Simulation summary

DFT-HSE06 run on Mo2O6V (space group P4_2/mnm), (001) face, 4.2 Å film finished: net moment = 0.33 μB/atom
DFT-PBEsol run on BaGe2Mn2 (space group I4/mmm), (100) face, 4.0 Å film finished: net moment = 1.28 μB/atom
DFT-r2SCAN run on Co5FeZr6 (space group Cmmm), (010) face, 6.7 Å film finished: net moment = 0.25 μB/atom
DFT-r2SCAN run on Co4NiPt4Rh5 (space group Pm) finished: net moment = 0.95 μB/atom
GAM run on Fe3Al (space group I4/mmm), (100) surface, 10.0 Å film finished: net moment = 1.87 μB/atom
DFT-r2SCAN run on CuF4Pb (space group C2/m), (010) face, 11.5 Å film finished: net moment = 0.17 μB/atom
DFT-PBEsol run on AgAuCr2Pd4 (space group I4/mmm) finished: net moment = 0.83 μB/atom
rVV10 run on PtSe6V2 (space group C2/m), two-dimensional crystal, 2 layers finished: net moment = 0.24 μB/atom